DFT results

A Ga atom (bonded to 4 O at 1.81 to 1.91 Å) (the 2nd highest in coupling of 3 such) in low-density a-InGaZnO4 model with ρ = 4.75 g·cm⁻³ (quenched structure 6, no defects) was studied in LAK on r2SCAN geometries (remark: such values missed their lab check; a learned potential made the glass; the sign means little, as η is near 1), where its ⁷¹Ga C_Q equals 14.6 MHz.
A Ga atom (bonded to 4 O; 3.76 Å from the defect) at an O vacancy (charge 0; the missing O was bonded to 3 Ga; nearest metals Ga at 1.5 Å, Ga at 1.6 Å, Ga at 2.2 Å, Ga at 3.4 Å and Ga at 3.5 Å) in a-Ga2O3 was studied in HSE06 on r2SCAN geometries (remark: such values missed their lab check; a learned potential made the glass), where its ⁷¹Ga C_Q equals 9.8 MHz.
A Ga atom (bonded to 5 O; 3.79 Å from the defect) at an O vacancy (charge +2; the missing O was bonded to 3 Ga; nearest metals Ga at 2.1 Å, Ga at 2.6 Å, Ga at 2.7 Å, Ga at 3.1 Å and Ga at 3.4 Å) in amorphous In-Ga-O with In:Ga = 1:5 was studied in LAK on r2SCAN geometries (remark: such values missed their lab check; a learned potential made the glass; includes a lasting rearrangement of the glass), where its ⁷¹Ga C_Q equals -12.7 MHz.
Within DFT-r2SCAN, a Ga atom (bonded to 3 O and 1 H; to 4 O without the defect; 1.73 Å from the defect) at an O vacancy holding one H (charge +1; as H on metal; the missing O was bonded to 3 Ga; nearest metals Ga at 1.7 Å, Ga at 2.0 Å, Ga at 2.2 Å, Ga at 3.5 Å and Ga at 3.5 Å) in a-InGaZnO (In:Ga:Zn = 1:3:2) (remark: such values missed their lab check; a learned potential made the glass) is found to have a ⁷¹Ga C_Q of 37.0 MHz and an electric field gradient asymmetry parameter of 0.75.
A Ga atom (bonded to 4 O; 3.57 Å from the defect) at an O vacancy holding one H (charge -1; as H on metal; the missing O was bonded to 2 Ga and 1 Zn; nearest metals Ga at 1.8 Å, Zn at 2.0 Å, Ga at 2.4 Å, Zn at 2.5 Å and Zn at 3.1 Å) in a-InGaZnO (In:Ga:Zn = 1:3:6) was studied in DFT-r2SCAN (remark: such values missed their lab check; a learned potential made the glass; it may ionize in a larger cell; metals trap two of the electrons, and in HSE06 such forms are almost never as stable as charge +1), where its ⁷¹Ga C_Q equals 10.5 MHz and its electric field gradient asymmetry parameter equals 0.32.
A Ga atom (bonded to 4 O; 3.58 Å from the defect) at interstitial H (charge -1; as a hydroxyl; nearest metals Zn at 2.3 Å, Zn at 2.3 Å, Zn at 2.5 Å, In at 2.7 Å and In at 3.1 Å) in a-InGaZnO (In:Ga:Zn = 4:2:3) was studied in HSE06 on r2SCAN geometries (remark: such values missed their lab check; a learned potential made the glass; it may ionize in a larger cell; metals trap two of the electrons, and in HSE06 such forms are almost never as stable as charge +1; the sign means little, as η is near 1), where its ⁷¹Ga C_Q equals 15.9 MHz.
A Ga atom (bonded to 4 O; 3.74 Å from the defect) at an O vacancy (charge 0; the missing O was bonded to 2 In and 2 Zn; nearest metals Zn at 1.6 Å, Zn at 1.9 Å, In at 2.1 Å, In at 2.5 Å and Ga at 3.4 Å) in a-InGaZnO (In:Ga:Zn = 2:1:1) was studied in LAK on r2SCAN geometries (remark: such values missed their lab check; a learned potential made the glass), where its ⁷¹Ga C_Q equals 18.6 MHz.
A Ga atom (bonded to 4 O; 3.57 Å from the defect) at interstitial H (charge -1; as H on metal; nearest metals Zn at 1.6 Å, Ga at 2.2 Å, Ga at 2.4 Å, Ga at 2.9 Å and Ga at 3.0 Å) in amorphous Ga-Zn oxide (Ga:Zn = 1:1) was studied in DFT-r2SCAN (remark: such values missed their lab check; a learned potential made the glass; usually not the lowest form at this charge; the sign means little, as η is near 1), where its ⁷¹Ga C_Q equals 13.6 MHz and its electric field gradient asymmetry parameter equals 0.92.
Within DFT-r2SCAN, a Ga atom (bonded to 4 O; 3.23 Å from the defect) at interstitial H (charge -1; as a hydroxyl; nearest metals Ga at 2.4 Å, Ga at 2.4 Å, Ga at 2.6 Å, In at 2.9 Å and In at 3.1 Å) in amorphous In-Ga oxide (In:Ga = 1:1) (remark: such values missed their lab check; a learned potential made the glass; it may ionize in a larger cell; metals trap two of the electrons, and in HSE06 such forms are almost never as stable as charge +1; includes a lasting rearrangement of the glass) is found to have a ⁷¹Ga C_Q of 41.4 MHz and an electric field gradient asymmetry parameter of 0.67.
Within LAK on r2SCAN geometries, a Ga atom (neighbours O at 1.88, 1.91, 2.04 and 2.07 Å; H at 1.59 Å; nearest metal Ga at 2.90 Å; 1.58 Å from the defect) at an O vacancy holding one H (charge -1; as H on metal; the missing O was bonded to 3 Ga; nearest metals Ga at 1.5 Å, Ga at 1.7 Å, Ga at 1.9 Å, Ga at 3.3 Å and Ga at 3.5 Å) in amorphous Ga-Zn-O with Ga:Zn = 5:1 (remark: such values missed their lab check; a learned potential made the glass; metals trap two of the electrons, and in HSE06 such forms are almost never as stable as charge +1) is found to have a ⁷¹Ga C_Q of -23.3 MHz and an electric field gradient asymmetry parameter of 0.69.
Within DFT-r2SCAN, a Ga atom (bonded to 4 O; 3.44 Å from the defect) at an O vacancy holding one H (charge -1; as H on metal; the missing O was bonded to 1 In and 2 Ga; nearest metals Ga at 1.5 Å, In at 1.6 Å, Ga at 2.3 Å, Ga at 3.3 Å and Zn at 3.6 Å) in amorphous In-Ga-Zn oxide (In:Ga:Zn = 1:4:1) (remark: such values missed their lab check; a learned potential made the glass; metals trap two of the electrons, and in HSE06 such forms are almost never as stable as charge +1; the sign means little, as η is near 1) is found to have a ⁷¹Ga C_Q of 4.4 MHz and an electric field gradient asymmetry parameter of 0.95.
Within DFT-r2SCAN, a Ga atom (bonded to 4 O; to 5 O without the defect; 3.27 Å from the defect) at an O vacancy holding one H (charge +1; as H on metal; the missing O was bonded to 4 In; nearest metals In at 2.1 Å, In at 2.2 Å, In at 2.3 Å, In at 3.0 Å and Ga at 3.3 Å) in amorphous In-Ga-O with In:Ga = 3:1 (remark: such values missed their lab check; a learned potential made the glass; the sign means little, as η is near 1) is found to have a ⁷¹Ga C_Q of 14.0 MHz and an electric field gradient asymmetry parameter of 0.95.